{"compound": "AgLu2O2", "space_group": "I4/mmm", "method": "r2SCAN-L", "density of states within about 0.4 eV of the Fermi level [states/eV per atom]": 0.173}
{"compound": "In (indium)", "space_group": "R-3m", "method": "DFT (LDA)", "density of states within about 0.4 eV of the Fermi level [states/eV per atom]": 0.382}
{"compound": "MgNi3Sc4", "space_group": "Im-3m", "method": "hybrid DFT (HSE06)", "density of states within about 0.4 eV of the Fermi level [states/eV per atom]": 0.466}
{"compound": "Ga2AlIn3P6", "space_group": "C2/m", "method": "DFT (r2SCAN)", "density of states within about 0.4 eV of the Fermi level [states/eV per atom]": 0.456, "shear modulus (Hill average) [GPa]": 36.31, "Young's modulus (Hill average) [GPa]": 96.21, "highest zone-centre vibration of the computed cell [cm⁻¹]": 275.5, "Poisson's ratio (Hill average)": 0.325, "longitudinal speed of sound in a polycrystal [km/s]": 5.198}